GeO4Sn2Zn (#6)
functional: r2SCAN+rVV10
mean atomic volume: 16.1 Å^3/atom

MnP-type NiSi, (0 0 1) facet, t_film = 14.0 Å
functional: PBEsol
E_vac − EF: 4.53 eV
experimental value: NiSi (Pnma): work function 4.84 eV (approximate value)

ordered Mg0.5Zn0.5O (#123), (1 1 0) facet, t_film = 8.5 Å
functional: r2SCAN
surface energy: 0.95 J m-2

Cl2I2MnPb (#10)
functional: PBE
harmonic mean of the directional hole effective masses: 0.990 m_0
largest on-site spin moment: 4.373 Bohr magnetons

LiBiCl2Br2 (Cmmm)
functional: PBE+D3(BJ)
cell parameter a: 8.548 Å
lattice constant b: 9.870 Å
c-axis length: 4.025 Å
ρ_calc: 4.368 g/cm3
mean nearest-neighbour (NN) spacing: 2.685 Å
mean interlayer d-spacing: 4.935 Å

Sr4As2O, (100) film, about 7 Å thick (on the ordered crystal's own axes), with Ba for the outermost Sr
functional: r2SCAN
E_vac − EF: 2.56 eV

Ge3SiO8 (C2)
functional: HSE06@PBE
calculated largest spacing between adjacent energy levels near the Fermi level: 5.763 eV
calculated HOMO-LUMO gap: 5.763 eV

S3SiZn (#160)
functional: optB88-vdW
formation energy: -0.62 eV/atom